Calculated properties

Q: What does PBEsol + transition-state theory with r²SCAN vibrations give for lanthanum disilicide [I4_1/amd, #141] (Si-rich by 0.2 at.%) (remark: the same calculation in r2SCAN missed its lab check on diffusion in compounds; leaves out a mechanism that could be faster; a lower path may exist)?
A: The Ea(Df.u., ⊥ c, 300 °C) for net transport of whole formula units, non-tracer is 3.50 eV, the log10 D of whole formula units (D in cm²/s, net transport, not tracer) at 100 °C, perpendicular to the c axis is -49.3, the log10 D of whole formula units (D in cm²/s, net transport, not tracer) at 300 °C, perpendicular to the c axis is -32.8 and the log10 D of whole formula units (D in cm²/s, net transport, not tracer) at 400 °C, perpendicular to the c axis is -28.2.

Q: What does PBEsol + transition-state theory with r²SCAN vibrations give for scandium monosilicide [Cmcm, #63] (exactly stoichiometric) (remark: the same calculation in r2SCAN missed its lab check on diffusion in compounds; a lower path may exist)?
A: The activation energy for net-transport (non-tracer) diffusion of whole formula units along the b axis at 300 °C is 5.08 eV, the log10 of the mass-transport (not tracer) diffusion coefficient of whole formula units in cm²/s at 100 °C along the b axis is -67.7, the log10 of the mass-transport (not tracer) diffusion coefficient of whole formula units in cm²/s at 300 °C along the b axis is -43.8 and the log10 of the mass-transport (not tracer) diffusion coefficient of whole formula units in cm²/s at 400 °C along the b axis is -37.1.

Task: estimate the r²SCAN + transition-state theory with r²SCAN vibrations result for Al8Mo3 [C2/m] (stoichiometric crystal, cell with β = 101°) (remark: this method missed its lab check on diffusion in compounds; a lower path may exist).
Answer: activation energy for net-transport (non-tracer) diffusion of whole formula units along the b axis at 300 °C 4.54 eV, log10 of the mass-transport (not tracer) diffusion coefficient of whole formula units in cm²/s at 100 °C along the b axis -62.4, log10 of the mass-transport (not tracer) diffusion coefficient of whole formula units in cm²/s at 300 °C along the b axis -41.0, log10 of the mass-transport (not tracer) diffusion coefficient of whole formula units in cm²/s at 400 °C along the b axis -35.1, frequency factor of the diffusion coefficient for net transport of entire formula units in the b direction (not tracer diffusion) 0.09 cm²/s and b-axis activation volume for net diffusive transport of whole formula units (not tracer diffusion) 1.30 atomic volumes

Q: What does RPBE + transition-state theory with r²SCAN vibrations give for HfSi [Pnma] (0.2 at.% excess Si) (remark: the same calculation in r2SCAN missed its lab check on diffusion in compounds; a lower path may exist)?
A: The diffusion activation energy Q in the c direction at 300 °C for net transport of entire formula units (not tracer diffusion) is 4.45 eV, the log10 of the mass-transport (not tracer) diffusion coefficient of whole formula units in cm²/s at 100 °C along the c axis is -61.4, the log10 of the mass-transport (not tracer) diffusion coefficient of whole formula units in cm²/s at 300 °C along the c axis is -40.6 and the log10 of the mass-transport (not tracer) diffusion coefficient of whole formula units in cm²/s at 400 °C along the c axis is -34.8.

Task: estimate the PBEsol + transition-state theory with r²SCAN vibrations result for Mo3Al [Pm-3n, #223] (exactly stoichiometric) (remark: the same calculation in r2SCAN missed its lab check on diffusion in compounds; a lower path may exist).
Answer: Ea(Df.u., 300 °C) for net transport of whole formula units, non-tracer 7.21 eV, common logarithm of the net-transport formula-unit diffusivity (not a tracer diffusivity) in cm²/s at 100 °C -94.0, common logarithm of the net-transport formula-unit diffusivity (not a tracer diffusivity) in cm²/s at 300 °C -60.0 and common logarithm of the net-transport formula-unit diffusivity (not a tracer diffusivity) in cm²/s at 400 °C -50.6

Q: What does RPBE + transition-state theory with r²SCAN vibrations give for nickel disilicide [Fm-3m, #225] (exactly stoichiometric) (remark: the same calculation in r2SCAN missed its lab check on diffusion in compounds; which defect holds an off-stoichiometry is unsure; leaves out a mechanism that could be faster)?
A: The Ea(Df.u., 300 °C) for net transport of whole formula units, non-tracer is 2.66 eV, the common logarithm of the net-transport formula-unit diffusivity (not a tracer diffusivity) in cm²/s at 100 °C is -34.3, the common logarithm of the net-transport formula-unit diffusivity (not a tracer diffusivity) in cm²/s at 300 °C is -21.9 and the common logarithm of the net-transport formula-unit diffusivity (not a tracer diffusivity) in cm²/s at 400 °C is -18.4.

Q: What does RPBE + transition-state theory with r²SCAN vibrations give for Hf2Si [I4/mcm] (0.2 at.% excess Hf) (remark: the same calculation in r2SCAN missed its lab check on diffusion in compounds; a lower path may exist)?
A: The Ea(Df.u., ⊥ c, 300 °C) for net transport of whole formula units, non-tracer is 6.06 eV, the log10 D of whole formula units (D in cm²/s, net transport, not tracer) at 100 °C, perpendicular to the c axis is -82.1, the log10 D of whole formula units (D in cm²/s, net transport, not tracer) at 300 °C, perpendicular to the c axis is -53.5 and the log10 D of whole formula units (D in cm²/s, net transport, not tracer) at 400 °C, perpendicular to the c axis is -45.6.

Task: estimate the r²SCAN + transition-state theory with r²SCAN vibrations result for CaSi [Cmcm] (stoichiometric crystal) (remark: this method missed its lab check on diffusion in compounds; a lower path may exist; uses lower magnetic states in which it wasn't relaxed).
Answer: Ea of the formula-unit net-transport diffusivity (not tracer) at 300 °C, ∥ a 3.17 eV, log10[Df.u. (cm² s⁻¹)] for net mass transport, not tracer diffusion, at 100 °C, ∥ a -42.8, log10[Df.u. (cm² s⁻¹)] for net mass transport, not tracer diffusion, at 300 °C, ∥ a -27.8, log10[Df.u. (cm² s⁻¹)] for net mass transport, not tracer diffusion, at 400 °C, ∥ a -23.7, frequency factor D0 for net diffusion of complete formula units along [100], not tracer diffusion 1 cm²/s and a-axis formula-unit diffusion activation volume for net mass transport, not tracer diffusion 0.15 atomic volumes

Task: estimate the r²SCAN + transition-state theory with r²SCAN vibrations result for PdSi [Pnma] (stoichiometric crystal) (remark: this method missed its lab check on diffusion in compounds; a lower path may exist).
Answer: activation energy for net-transport (non-tracer) diffusion of whole formula units along the b axis at 300 °C 2.34 eV, log10 of the mass-transport (not tracer) diffusion coefficient of whole formula units in cm²/s at 100 °C along the b axis -32.9, log10 of the mass-transport (not tracer) diffusion coefficient of whole formula units in cm²/s at 300 °C along the b axis -21.9, log10 of the mass-transport (not tracer) diffusion coefficient of whole formula units in cm²/s at 400 °C along the b axis -18.8, frequency factor of the diffusion coefficient for net transport of entire formula units in the b direction (not tracer diffusion) 0.05 cm²/s and b-axis activation volume for net diffusive transport of whole formula units (not tracer diffusion) 0.93 atomic volumes

Task: estimate the RPBE + transition-state theory with r²SCAN vibrations result for palladium silicide [P-62m, #189] (Si-rich by 0.2 at.%) (remark: the same calculation in r2SCAN missed its lab check on diffusion in compounds; the crystal distorts easily, so it may depend on the cell; a lower path may exist).
Answer: diffusion activation energy Q in the c direction at 300 °C for net transport of entire formula units (not tracer diffusion) 1.30 eV

Q: What does RPBE + transition-state theory with r²SCAN vibrations give for zirconium disilicide [Cmcm, #63] (exactly stoichiometric) (remark: the same calculation in r2SCAN missed its lab check on diffusion in compounds; a lower path may exist)?
A: The Ea of the formula-unit net-transport diffusivity (not tracer) at 300 °C, ∥ a is 4.35 eV, the log10[Df.u. (cm² s⁻¹)] for net mass transport, not tracer diffusion, at 100 °C, ∥ a is -57.9, the log10[Df.u. (cm² s⁻¹)] for net mass transport, not tracer diffusion, at 300 °C, ∥ a is -37.4 and the log10[Df.u. (cm² s⁻¹)] for net mass transport, not tracer diffusion, at 400 °C, ∥ a is -31.7.

Task: estimate the r²SCAN + transition-state theory with r²SCAN vibrations result for TaSi2 [P6222] (0.2 at.% excess Ta) (remark: this method missed its lab check on diffusion in compounds; a lower path may exist).
Answer: Ea(Df.u., ⊥ c, 300 °C) for net transport of whole formula units, non-tracer 2.48 eV, log10 D of whole formula units (D in cm²/s, net transport, not tracer) at 100 °C, perpendicular to the c axis -37.3, log10 D of whole formula units (D in cm²/s, net transport, not tracer) at 300 °C, perpendicular to the c axis -25.6, log10 D of whole formula units (D in cm²/s, net transport, not tracer) at 400 °C, perpendicular to the c axis -22.4, frequency factor for net diffusion of entire formula units perpendicular to the c axis (not tracer diffusion) 0.0002 cm²/s and diffusional activation volume, net transport of stoichiometric formula units rather than tracer, in-plane (basal) 0.24 atomic volumes